We ran DFT-HSE06 on rhombohedral WRu3Ge4 in R3, No. 146 and found that its bulk modulus is 205 GPa. When monoclinic MgHfSiO5 in Cc, No. 9 is calculated with DFT-r2SCAN, the mean electron mass is 0.57 m_e. We ran PBEsol+DMFT on NiNO2F6 in Cmmm (at 1.5 GPa) and found that its calculated band gap is 0.00 eV. We ran DFT-PBEsol on tetragonal MnPt2Ga in P4/mmm, No. 123 (remark: not the ground state) and found that its bulk modulus is 207 GPa. We ran vdW-DF2 on ZnN2F2 in C2/m (remark: without LO-TO splitting) and found that its top optical phonon is 2418 cm-1. When trigonal K2Sn2PSb in P3m1, No. 156 is calculated with DFT-PBEsol (remark: without LO-TO splitting), the top optical phonon is 269 cm-1. We ran MACE-MPA-0 (machine-learned potential) on tetragonal La2Rh4NiPdB2 in I4/mmm, No. 139 (+1.5% uniaxial strain parallel to [001]) and found that its energy relative to the unstrained cell is 1.784 meV/atom and its uniaxial stress, positive in tension is 2.424 GPa. We ran DFT-PBEsol on Mg2TiO4 in P-3m1 (+1.5% shear strain between [1-100] and [0001]) and found that its static permittivity is 9.9. In experiments on unstrained Mg2TiO4 (Fd-3m), the static permittivity is 16 (ceramic). When tetragonal LaZnAl3 in I-4m2, No. 119 is calculated with DFT-PBEsol, the density of states within about 0.2 eV of the Fermi level is 0.295 states/eV per atom, the shear modulus (Hill average) is 36.32 GPa, the Young's modulus (Hill average) is 93.87 GPa, the elastic constant C11 is 122.2 GPa, the elastic constant C12 is 35.50 GPa and the elastic constant C13 is 58.91 GPa. We ran HSE06+D3 on monoclinic BiSBr in P21/m, No. 11 (+0.8% (100) biaxial strain) and found that its calculated band gap is 2.18 eV. Experimentally, unstrained BiSBr (SbSI type, Pnma) has a band gap of 1.88 eV. We ran DFT-r2SCAN on TiRh7 in Fm-3m (+2% biaxial strain in the (001) plane) and found that its density of states within about 0.2 eV of the Fermi level is 0.884 states/eV per atom, its energy relative to the unstrained cell is 13.89 meV/atom and its mean in-plane stress, positive in tension is 7.723 GPa. When tetragonal LiSr2AuO4 in P4/mmm, No. 123 is calculated with HSE03+SOC, the mean electron mass is 0.35 m_e. When ZnCd4S2Te3 in R3m is calculated with DFT-HSE06, the calculated smallest direct gap is 0.939 eV. We ran DFT-r2SCAN on tetragonal VGaRu2 in P4/mmm, No. 123 and found that its lowest optical phonon at the zone centre (negative if imaginary) is 133.8 cm⁻¹. When tetragonal BeZnTe2 in I-42d, No. 122 is calculated with DFT-HSE06, the mean electron mass is 0.33 m_e. When Mn2CoNi9 in P-3m1 is calculated with DFT-r2SCAN (remark: without LO-TO splitting), the top optical phonon is 302 cm-1. We ran M05-2X on cubic Rb2PdH6 in Fm-3m, No. 225 (-0.8% uniaxial strain parallel to [110]) and found that its calculated smallest direct gap is 6.675 eV. When B1 ZrC (+3% (110) biaxial strain, out-of-plane dimension fixed) is calculated with PET-OMAD-S (machine-learned potential) (remark: without LO-TO splitting), the top optical phonon is 369 cm-1. In the lab, unstrained ZrC (Fm-3m) shows a zone-centre TO phonon of 13 THz (zone-centre optical mode, TO and LO not distinguished). When cubic Rh4Sn3Pb5 in P-43m, No. 215 (-1.2% uniaxial strain parallel to [110]) is calculated with DFT-HSE06, the calculated band gap is 0.00 eV. We ran DFT (LDA) on monoclinic YMoN3 in P21/m, No. 11 and found that its mean electron mass is 0.78 m_e. When hexagonal-diamond Ge in P63/mmc, No. 194 (+2.4% (0001) biaxial strain) is calculated with Tersoff (force field), the energy relative to the unstrained cell is 14.24 meV/atom and the mean in-plane stress, positive in tension is 4.029 GPa. When V2MnIr2Ru in I4mm is calculated with AM05 (remark: doubtful: it includes the strain energy of another functional's geometry), the energy of formation is -0.19 eV/atom. We ran DFT-PBEsol on orthorhombic ZrSnS2Se2 in Imm2, No. 44 and found that its energy of formation is -0.87 eV/atom. When tetragonal SnSi7 in P-4m2, No. 115 (+1% (001) biaxial strain) is calculated with DFT-HSE06, the calculated smallest direct gap is 0.907 eV.